DFT results

* hydroxylated wurtzite ZnO(0001) surface with a bridging OH density of 5.6 nm⁻², reaction O-H* + Zn(iPr)2 → O-Zn(iPr)* + C3H8 (first ligand exchange), A = 1.08 nm² per surface cell: rev-vdW-DF2//r2SCAN+rVV10 (remark: r2SCAN+rVV10 missed its lab check on barriers; a barrierless path may exist; a lower path may exist; the polar slab has an unscreened field) activation energy from the adsorbed state 0.43 eV, E_TS − E(separated reactants) -0.50 eV, backward barrier from the adsorbed products 1.33 eV, energetic span δE, max(E_j − E_i) with state j after state i, desorption included 0.43 eV
* transition state of the gas-phase protolysis WO2Cl2 + HN(CH3)2 → WO2(N(CH3)2)Cl + HCl, via the spin-singlet route: ωB97X-D3(BJ) bond-forming H···Cl distance 1.41 angstrom, H–Cl Mayer bond order (forming bond) 0.72
* hydroxylated m-HfO₂(1̄11) (2.3 terminal OH nm⁻², 2.3 bridging OH nm⁻²), reaction O-SiH3* + H2O → O-SiH2(OH)* + H2 (co-reactant's ligand exchange; following O-H* + SiH3(NiPr2) → O-SiH3* + HNiPr2; the grafted Si is bonded to two O of the surface), in-plane supercell area of 1.31 nm²: rev-vdW-DF2//r2SCAN+rVV10 (remark: not checked against measurements) ΔE_ads of the pre-reaction complex (negative when bound) -1.26 eV, overall reaction energy ΔE (isolated reactants → isolated products) -1.65 eV
* cubic Sc₂O₃ (Ia3̄), F substitutional on O, μ_tot(q = +1) = 0 μB, μ_tot(q = 0) = 1 μB: r2SCAN (remark: from an extrapolated curve; such values missed their lab check) E(q = 0, R_eq of q = +1) − E(q = 0, R_eq of q = 0) 1.06 eV, Huang-Rhys parameter for charge state 0, from the relaxed geometry of charge state +1 24
* magnesium-doped cubic rocksalt AlN (6.25% of cation sites) with a compensating nitrogen deficiency of 2.08% of the N sites, zero stress, one Al₄₅Mg₃N₄₇ special quasirandom structure (SQS): PBEsol (remark: not checked against measurements) unit-cell dimension a 4.068 angstrom
* six-coordinate site of α-AlF₃(011̄2), ligand transfer F* + AlCl(CH3)2 → CH3* + AlFCl(CH3), which hands CH3 to a top Al atom (originally bonded to 6 F; already with 1 CH3 in place of as many F), surface area of 1.92 nm² per cell: ωB97M-V//r2SCAN+rVV10 (remark: r2SCAN+rVV10 missed its lab check on barriers; a lower path may exist) activation energy from the adsorbed state 2.19 eV, E_TS − E_separated reactants 0.05 eV, backward barrier from the adsorbed product state 0.54 eV
* amorphous 2:1:3 indium-gallium-zinc oxide, O atom (bonded to 2 In and 1 Ga; to 2 In, 1 Ga and 1 Zn without the defect; 1.72 Å from the defect) at interstitial H (charge +1; as a hydroxyl; nearest metals In at 2.6 Å, Ga at 2.6 Å, In at 2.7 Å, In at 3.1 Å and In at 3.2 Å): r2SCAN (remark: not checked against measurements; a learned potential made the glass; includes a lasting rearrangement of the glass; without the cell's charged background, about 0.2 eV higher per unit of positive charge; with the core hole its sign may differ) initial-state chemical shift of the O 1s binding energy from its mean in the defect-free film 0.18 eV, O 1s binding energy shift in the initial-state approximation, relative to the same atom without the defect -0.33 eV
* OH-terminated monoclinic ZrO₂(001) (7.5 bridging OH nm⁻²), band of the bend of OH bonded to Hf and two Zr (mixed with the bend of OH bonded to two Zr; the higher in wavenumber of 2 such; one mode per cell) at the reacting site after the step O-H* + HfCl4 → O-HfCl3* + HCl, in-plane cell area of 1.1 nm²: PBEsol (remark: such values missed their lab check in r2SCAN+rVV10; the product may have lower forms) harmonic frequency 753 1/cm
* zinc blende Zn₀.₆₇Mg₀.₃₃O:Se with Se on 2.08% of anion sites, zero stress, one Zn₃₂Mg₁₆O₄₇Se special quasirandom structure (SQS): r2SCAN (remark: not checked against measurements) relative energy (wurtzite phase = 0) 26.8 meV per formula unit
* a-GaZnO (Ga:Zn = 5:1), O atom (bonded to 3 Ga; 3.88 Å from the defect) at an O vacancy holding one H (charge +1; as H on metal; the missing O was bonded to 3 Ga; nearest metals Ga at 1.7 Å, Ga at 2.7 Å, Ga at 2.8 Å, Ga at 3.1 Å and Ga at 3.4 Å): r2SCAN (remark: such values missed their lab check; a learned potential made the glass) ¹⁷O quadrupolar coupling constant C_Q 2.59 MHz, η (EFG) 0.57
* Si(OSiH₃)₂(SiH₃)-H + H₂O₂ + HF reaction in water oxidizing the Si-H bond (cluster model of silicon's native oxide), microsolvated with 3 more H2O, 1 mol/L etchant, pre-formed etchant complex, alternative route, oxidation in a single step: LC-ωPBE-D3(BJ)/SMD//B3LYP-D4 (remark: this method missed its lab check) ΔG‡ at 25 °C (maximum rise in G from the reactants or any prior minimum) 172.1 kJ mol⁻¹
* zinc-blende GaAs, complex formed by a Se substitutional on As and a Ga monovacancy, energetically preferred configuration in each charge state: HSE06 (remark: the spin is unsure; it may have changed its form) E_v-referenced 0/-1 charge-state transition energy at -2% biaxial strain in the (001) plane, most favourable orientation 0.145 eV
* Ga vacancy near the interface of SiO₂ on the polar faces of Al₀.₂₅Ga₀.₇₅N, interface 1 (SiO₂ against metal-polar (0001) Al₀.₂₅Ga₀.₇₅N), 5.8 Å into Al₀.₂₅Ga₀.₇₅N, bonded to 4 N: HSE06 (remark: one site in one model) spin-only total magnetic moment of the supercell, charge state -3 0.00 μB, R_min(N-N) across the vacancy (charge -3) 3.46 angstrom
* a-InGaO (In:Ga = 1:2), Ga atom (with a share of the trapped electrons; neighbours O at 1.88, 1.96 and 2.00 Å; nearest metal In at 2.77 Å; 1.57 Å from the defect) at an O vacancy holding one H (charge -1; as H on metal; the missing O was bonded to 3 Ga; nearest metals Ga at 1.6 Å, In at 2.2 Å, Ga at 2.3 Å, Ga at 2.9 Å and Ga at 3.4 Å): HSE06 ΔSCF on r2SCAN geometries (remark: not checked against measurements; a learned potential made the glass; metals trap two of the electrons, and in HSE06 such forms are almost never as stable as charge +1; without the cell's charged background, about 0.2 eV higher per unit of positive charge) ΔBE(Ga 2p) relative to the Ga mean in the defect-free film -0.66 eV
* H-saturated Si₀.₅Ge₀.₅(100)-(2×1) with one H per dimerized surface atom, band of the umbrella of CH3 bonded to N (3 modes per cell) at the reacting site after the step Si-H* + Hf(NEtMe)4 → Si-Hf(NEtMe)3* + HNEtMe, in-plane cell area of 1.2 nm²: r2SCAN+rVV10 (remark: one random arrangement of the alloy; the product may have lower forms) intensity-weighted ⟨ν̃_harm⟩ 1437 1/cm, harmonic freq. (deuterated, H → D) 1093 1/cm
* gaseous Ru(SiCl3)F4: ωB97X-D3(BJ) (remark: a species has a lower, rearranged form) molecular dipole moment 2.36 D
* the first transition state in the aqueous cleavage of the Si-B bond of SiH2(OH)-BH3⁻ (a cluster model of boron-doped silicon) by acid hydrolysis with H3O⁺, 3 further explicit waters, etchant at 1 mol/L, direct path with no adduct; at this point: H transfer: ωB97M-V/SMD//B3LYP-D4 WBI of the Si–B bond to the leaving group 0.99, IAO charge on the central Si atom 0.97 e, partial charge on the leaving boron from intrinsic atomic orbital analysis -0.57 e
* scandium-doped HfO₂, antipolar orthorhombic phase (Pbca), 6.25% of cation sites doped, 1.56% of oxygen sites vacant as compensation, polar-phase (111) in-plane lattice, ε_∥ = -2%, this phase in its lowest-energy epitaxial orientation, single quasirandom Hf₃₀Sc₂O₆₃ supercell: PBEsol (remark: not checked against measurements) total energy relative to the ferroelectric orthorhombic (Pca2_1) film -21.6 meV per formula unit
* low quartz (SiO₂), complex formed by a P substitutional on Si and a Sn substitutional on Si, charge 0, spin 1/2, about C1 symmetry, nucleus: O with 1 P at 1.49 Å and 1 Sn at 2.17 Å, 2.17 Å from the atom with the most spin: PBEsol on HSE06 geometries a_iso(¹⁷O) -140 MHz, ¹⁷O anisotropic HFCC A_aniso (A∥ = A_iso + 2A_aniso) -19.0 MHz, C_Q(¹⁷O) -4.60 MHz, integrated spin magnetization in the atom's Voronoi volume 0.140 electrons
* BN (F4̄3m), Ag interstitial defect: r2SCAN (remark: may be far off, from a poor partition) net atomic charge of Ag from Bader analysis, defect charge state +2 0.75 e
* the reaction SiH3Cl* → SiH2Cl* + H* on Si-terminated C54-TiSi2(111) precovered with 1.7 C6H6 per nm², 1.82 nm² cell: optB88-vdW//rev-vdW-DF2 (remark: the same calculation in rev-vdW-DF2 missed its lab check on clean surfaces' barriers) E_a,rev (from separately adsorbed products) 0.54 eV, TS energy vs. gas-phase reactant -0.50 eV
* Zn₂SnO₄ (P₄₁₂₂), with 12.5% of Sn replaced by Ge (1.5 × 10^21 cm^-3), periodically doped with neutral impurities, r2SCAN cell parameters from before doping, excluding SOC: r2SCAN (remark: not checked against measurements) no. of free carriers per dopant (host conduction or valence band) 0.00
* Co(acac)2 adsorbed on Co/Si-terminated CoSi(100) precovered with 20.5 Co per nm², 1.56 nm² cell, acac: acetylacetonate: rev-vdW-DF2 nearest-neighbour distance from adsorbate Co to surface Co 2.50 angstrom, shortest C–Co bond length between adsorbate and surface 1.99 angstrom, shortest O–Co bond length between adsorbate and surface 1.91 angstrom, d_max(C-C) within the adsorbate 1.51 angstrom, d_max(Co-O) within the adsorbate 1.92 angstrom, d_max(C-O) within the adsorbate 1.42 angstrom
* in-plane migration of the substitutional Ag plus Al-site vacancy pair along the Σ3 (112)[11̄0] symmetric tilt boundary of IrAl with the CsCl structure: r2SCAN (remark: not checked against measurements) migration energy along [11̄0] 2.51 eV